With rev-vdW-DF2, we obtain for parallel-stacked bilayer WSe<sub>2</sub> at the midpoint of the sliding path from AbA BcB to AbA CaC (under -1% biaxial strain, stacking listed bottom to top, anions in uppercase) (remark: not checked against measurements; sensitive to the choice of valence shells) a total energy minus that of the AbA BcB stacking sequence of 15.67 meV per unit cell and a vertical separation between the closest atomic planes of neighboring layers of 3.314 Å.

Calculations on 2L MoSe<sub>2</sub> (parallel, AbA/AbA) (under +4% biaxial strain, stacking listed bottom to top, anions in uppercase) with optB86b-vdW (remark: not checked against measurements; sensitive to the choice of valence shells) yield a total energy minus that of the AbA BcB stacking sequence of 88.74 meV per unit cell and a vertical separation between the closest atomic planes of neighboring layers of 3.781 Å.

Calculations on a parallel bilayer of WS2 in AbA AbA stacking (at -1% biaxial strain, sites lettered from the bottom, anions in capitals) with rev-vdW-DF2 (remark: not checked against measurements; sensitive to the choice of valence shells) yield a total energy minus that of the AbA BcB stacking sequence of 65.81 meV per unit cell and a vertical separation between the closest atomic planes of neighboring layers of 3.646 Å.

Calculations on a bilayer of MoSSe (S-Mo-Se from the bottom) midway between AbA BcB and AbA CaC stacking (stacking listed bottom to top, anions in uppercase) with rev-vdW-DF2 (remark: not checked against measurements; sensitive to the choice of valence shells) yield a total energy minus that of the AbA BcB stacking sequence of 20.78 meV per unit cell and a vertical separation between the closest atomic planes of neighboring layers of 3.203 Å.

With DFT-LDA, we obtain for a bilayer of WSSe (Se-W-S from the bottom) on MoSe2 in AbA AbA stacking (registry given bottom first, anions in caps, strained to a shared lattice constant a) (remark: not checked against measurements) a total energy minus that of the AbA BcB stacking sequence of 65.54 meV per unit cell, a vertical separation between the closest atomic planes of neighboring layers of 3.818 Å and a potential step (top vacuum minus bottom vacuum) of -667.7 mV.